{"formula": "polar orthorhombic (Pca21) Hf0.5Zr0.5O2 with Ga on 6.25% of the cation sites and compensating vacancies on 1.56% of the O sites", "case": "Hf15Zr15Ga2O63 SQS supercell, one configuration, matched to the polar phase's (001) plane at -1% biaxial strain, own lowest-energy orientation", "xc": "HSE06 on r²SCAN+rVV10 geometries", "remark": "not checked against measurements", "HOMO energy relative to the polar Pca2_1 film, anion-aligned [eV]": 0.00, "conduction band minimum relative to that of the polar Pca21 film (aligned at the anions) [eV]": 0.00}
{"formula": "vacancy-compensated Gd-doped ZrO2 in the antipolar Pbca structure, 6.25% Gd on cation sites, 1.56% V_O on O sites", "case": "Zr30Gd2O63 SQS supercell, one configuration, matched to the polar phase's (001) plane at -3% biaxial strain, own lowest-energy orientation", "xc": "HSE06 on r²SCAN+rVV10 geometries", "remark": "not checked against measurements; 4f levels left out", "HOMO energy relative to the polar Pca2_1 film, anion-aligned [eV]": -0.21, "conduction band minimum relative to that of the polar Pca21 film (aligned at the anions) [eV]": -0.44}